First-principles data

When a hydrogen interstitial neighboring a vacant oxygen site in zincite (ZnO) is calculated with PBE0 (remark: the atom fills the vacancy), the binding energy (positive if they attract) (v_O(0) + H_i(+1) → v_O–H_i(+1)) is 0.86 eV.
When Ga on Ti's site next to Ga on Ti's site in rutile TiO2 [P42/mnm] is calculated with r2SCAN (remark: sensitive to the host's soft mode; Ga_Ti–Ga_Ti can rearrange into a lower defect), the binding energy (positive if they attract) (Ga_Ti(-1) + Ga_Ti(-1) → Ga_Ti–Ga_Ti(-2)) is 0.14 eV.
We ran HSE06 on a bismuth-vacancy complex in c-Si and found that its binding energy (positive if they attract) (Bi_Si(+1) + v_Si(0) → Bi_Si–v_Si(+1)) is 1.38 eV and its binding energy (positive if they attract) (Bi_Si(+1) + v_Si(-1) → Bi_Si–v_Si(0)) is 1.90 eV.
When a hydrogen interstitial neighboring a vacant oxygen site in rutile SnO2 [P42/mnm] is calculated with HSE06 (remark: the atom fills the vacancy), the binding energy (positive if they attract) (Fermi level at the conduction band's bottom) is 0.59 eV and the binding energy (positive if they attract) (between neutral defects) is 0.59 eV.
When a copper interstitial neighboring gallium substituting for silicon in α-quartz SiO2 is calculated with HSE06, the binding energy (positive if they attract) (Fermi level at the valence band's top) is 1.30 eV, the binding energy (positive if they attract) (Fermi level at mid-gap) is 1.48 eV and the binding energy (positive if they attract) (between neutral defects) is 6.56 eV.
When P on Si's site next to a vacancy of Si in beta-Si3N4 [P63/m] is calculated with HSE06 (remark: P_Si–v_Si(-5) may not be converged; P_Si–v_Si can rearrange into a lower defect; v_Si(-4) may not be converged; v_Si can rearrange into a lower defect), the binding energy (positive if they attract) (P_Si(-1) + v_Si(-4) → P_Si–v_Si(-5)) is -0.46 eV.
When a vacant arsenic site neighboring tin substituting for indium in CuAu-I ordered InGaAs2 [P-4m2] (modeled as an ordered alloy) is calculated with HSE06, the binding energy (positive if they attract) (Fermi level at the valence band's top) is -0.04 eV, the binding energy (positive if they attract) (Fermi level at mid-gap) is -0.04 eV, the binding energy (positive if they attract) (Fermi level at the conduction band's bottom) is 0.11 eV and the binding energy (positive if they attract) (between neutral defects) is 0.11 eV.
We ran HSE06 on C on O's site next to Mg on Zr's site in monoclinic ZrO2 [P21/c] (remark: the host may rearrange around C_O–Mg_Zr(+6); C_O–Mg_Zr(+6) may not be converged; C_O(+6) may not be converged) and found that its binding energy (positive if they attract) (C_O(+6) + Mg_Zr(0) → C_O–Mg_Zr(+6)) is 1.64 eV.
When germanium substituting for gallium neighboring fluorine substituting for nitrogen in wurtzite GaN [P63mc] is calculated with HSE06, the binding energy (positive if they attract) (F_N(+2) + Ge_Ga(+1) → F_N–Ge_Ga(+3)) is -1.49 eV and the binding energy (positive if they attract) (F_N(0) + Ge_Ga(+1) → F_N–Ge_Ga(+1)) is 0.96 eV.
When tin substituting for indium neighboring aluminum substituting for gallium in indium gallium zinc oxide (InGaZnO4) [P2/m] (modeled as an ordered alloy) is calculated with r2SCAN, the binding energy (positive if they attract) (Al_Ga(0) + Sn_In(+1) → Al_Ga–Sn_In(+1)) is 0.01 eV.
When Te on As's site next to a vacancy of Al in zinc-blende AlAs [F-43m] is calculated with HSE06 (remark: v_Al can rearrange into a lower defect), the binding energy (positive if they attract) (Te_As(+1) + v_Al(0) → Te_As–v_Al(+1)) is 0.73 eV, the binding energy (positive if they attract) (Te_As(+1) + v_Al(-1) → Te_As–v_Al(0)) is 1.16 eV, the binding energy (positive if they attract) (Te_As(+1) + v_Al(-2) → Te_As–v_Al(-1)) is 1.47 eV and the binding energy (positive if they attract) (Te_As(+1) + v_Al(-3) → Te_As–v_Al(-2)) is 1.78 eV.
We ran HSE06 on Sr on Hf's site next to interstitial H in HfO2 [Pca21] (remark: the host may rearrange around Sr_Hf–H_i(+2); the host may rearrange around Sr_Hf(+2)) and found that its binding energy (positive if they attract) (Fermi level at the host's own trapped hole's level) is -0.16 eV.
When interstitial oxygen neighboring silicon substituting for aluminum in α-Al2O3 is calculated with r2SCAN, the binding energy (positive if they attract) (Si_Al(+1) + O_i(+1) → Si_Al–O_i(+2)) is -0.16 eV, the binding energy (positive if they attract) (Si_Al(+1) + O_i(0) → Si_Al–O_i(+1)) is 0.25 eV, the binding energy (positive if they attract) (Si_Al(+1) + O_i(-2) → Si_Al–O_i(-1)) is 0.99 eV and the binding energy (positive if they attract) (Si_Al(-1) + O_i(-2) → Si_Al–O_i(-3)) is 0.35 eV.
When B on Al's site next to B on Al's site in wurtzite AlN [P63mc] is calculated with r2SCAN, the binding energy (positive if they attract) (B_Al(0) + B_Al(+1) → B_Al–B_Al(+1)) is 0.69 eV and the binding energy (positive if they attract) (B_Al(0) + B_Al(0) → B_Al–B_Al(0)) is -0.09 eV.
We ran HSE06 on nitrogen substituting for oxygen neighboring magnesium substituting for scandium in bixbyite Sc2O3 and found that its binding energy (positive if they attract) (Fermi level at mid-gap) is -0.57 eV, its binding energy (positive if they attract) (Fermi level at the conduction band's bottom) is -0.57 eV and its binding energy (positive if they attract) (between neutral defects) is 1.65 eV.
We ran HSE06 on a vacant tin site neighboring gallium substituting for tin in α-SnO and found that its binding energy (positive if they attract) (Fermi level at the valence band's top) is 0.95 eV, its binding energy (positive if they attract) (Fermi level at mid-gap) is 0.73 eV, its binding energy (positive if they attract) (Fermi level at the conduction band's bottom) is 0.12 eV and its binding energy (positive if they attract) (between neutral defects) is 1.12 eV.
When a silicon–oxygen divacancy in sinoite (Si2N2O) is calculated with PBE0 (remark: v_O–v_Si(-4) may not be converged; v_Si(-4) may not be converged; v_Si can rearrange into a lower defect), the binding energy (positive if they attract) (v_O(0) + v_Si(-4) → v_O–v_Si(-4)) is 1.45 eV.
When arsenic substituting for germanium neighboring arsenic substituting for germanium in rutile GeO2 is calculated with HSE06, the binding energy (positive if they attract) (Fermi level at the valence band's top) is -0.33 eV, the binding energy (positive if they attract) (Fermi level at mid-gap) is -0.33 eV, the binding energy (positive if they attract) (Fermi level at the conduction band's bottom) is 0.39 eV and the binding energy (positive if they attract) (between neutral defects) is 0.91 eV.
When Sr on Hf's site next to Y on Zr's site in HfZrO4 [Pc] (an ordered alloy) is calculated with r2SCAN (remark: the host may rearrange around Sr_Hf–Y_Zr(0); the host may rearrange around Sr_Hf(+1)), the binding energy (positive if they attract) (Sr_Hf(+1) + Y_Zr(-1) → Sr_Hf–Y_Zr(0)) is 0.22 eV.
When calcium substituting for gallium neighboring carbon substituting for oxygen in beta-Ga2O3 [C2/m] is calculated with r2SCAN (remark: the host may rearrange around C_O–Ca_Ga(+1); the host may rearrange around C_O(+2)), the binding energy (positive if they attract) (C_O(+2) + Ca_Ga(-1) → C_O–Ca_Ga(+1)) is 1.11 eV.
We ran PBE0 on a vacant oxygen site neighboring phosphorus substituting for silicon in zircon (ZrSiO4) and found that its binding energy (positive if they attract) (P_Si(+1) + v_O(+2) → P_Si–v_O(+3)) is -0.82 eV, its binding energy (positive if they attract) (P_Si(+1) + v_O(0) → P_Si–v_O(+1)) is 1.04 eV, its binding energy (positive if they attract) (P_Si(+1) + v_O(-1) → P_Si–v_O(0)) is 1.51 eV, its binding energy (positive if they attract) (P_Si(-1) + v_O(0) → P_Si–v_O(-1)) is 1.21 eV and its binding energy (positive if they attract) (P_Si(-1) + v_O(-2) → P_Si–v_O(-3)) is 1.75 eV.
We ran r2SCAN on interstitial carbon neighboring substitutional tin in diamond (C) (remark: Sn_C–C_i(+1) may not be converged) and found that its binding energy (positive if they attract) (Sn_C(0) + C_i(+1) → Sn_C–C_i(+1)) is 2.24 eV.
We ran HSE06 on a fluorine interstitial neighboring substitutional phosphorus in diamond-cubic Ge [Fd-3m] and found that its binding energy (positive if they attract) (Fermi level at the valence band's top) is 0.18 eV, its binding energy (positive if they attract) (Fermi level at mid-gap) is 0.42 eV, its binding energy (positive if they attract) (Fermi level at the conduction band's bottom) is 0.42 eV and its binding energy (positive if they attract) (between neutral defects) is 1.17 eV.
We ran r2SCAN on Zn on In's site next to interstitial H in bixbyite In2O3 [Ia-3] and found that its binding energy (positive if they attract) (Zn_In(0) + H_i(+1) → Zn_In–H_i(+1)) is 0.43 eV and its binding energy (positive if they attract) (Zn_In(-1) + H_i(+1) → Zn_In–H_i(0)) is 0.87 eV.
We ran HSE06 on Al on Si's site next to a vacancy of Si in 3C-SiC [F-43m] (remark: Al_Si–v_Si(+1) can rearrange into a lower defect; Al_Si–v_Si can rearrange into a lower defect; Al_Si(0) may not be converged; v_Si(+1) can rearrange into a lower defect; v_Si can rearrange into a lower defect) and found that its binding energy (positive if they attract) (Fermi level at the valence band's top) is 0.34 eV.
We ran HSE06 on B on N's site next to B on N's site in h-BN [P63/mmc] and found that its binding energy (positive if they attract) (Fermi level at mid-gap) is 3.16 eV, its binding energy (positive if they attract) (Fermi level at the conduction band's bottom) is -0.73 eV and its binding energy (positive if they attract) (between neutral defects) is 3.16 eV.
We ran r2SCAN on nitrogen substituting for arsenic neighboring magnesium substituting for gallium in cubic GaAs and found that its binding energy (positive if they attract) (Mg_Ga(-1) + N_As(0) → Mg_Ga–N_As(-1)) is 0.84 eV.
We ran PBE0 on phosphorus substituting for silicon neighboring nitrogen substituting for oxygen in HfSiO4 [I41/amd] (remark: N_O–P_Si(+6) may not be converged; the host may rearrange around N_O–P_Si(+6); N_O(+5) may not be converged; the host may rearrange around N_O(+5)) and found that its binding energy (positive if they attract) (N_O(+5) + P_Si(+1) → N_O–P_Si(+6)) is -1.40 eV.
We ran HSE06 on B on Mg's site next to F on O's site in MgO [Fm-3m] (remark: B_Mg–F_O can rearrange into a lower defect; some electrons of B_Mg(-2) may be the host's own) and found that its binding energy (positive if they attract) (B_Mg(-2) + F_O(+1) → B_Mg–F_O(-1)) is 1.87 eV.
We ran HSE06 on Zn on Ga's site next to a vacancy of Ga in zinc-blende GaP [F-43m] (remark: Zn_Ga–v_Ga(-1) can rearrange into a lower defect; the host may rearrange around Zn_Ga–v_Ga(-1); Zn_Ga–v_Ga can rearrange into a lower defect; v_Ga can rearrange into a lower defect) and found that its binding energy (positive if they attract) (Zn_Ga(-1) + v_Ga(0) → Zn_Ga–v_Ga(-1)) is 0.22 eV.
We ran HSE06 on a vacant indium site neighboring silicon substituting for indium in ZB InP (remark: Si_In–v_In can rearrange into a lower defect; v_In can rearrange into a lower defect) and found that its binding energy (positive if they attract) (Fermi level at mid-gap) is 0.73 eV and its binding energy (positive if they attract) (Fermi level at the conduction band's bottom) is 0.94 eV.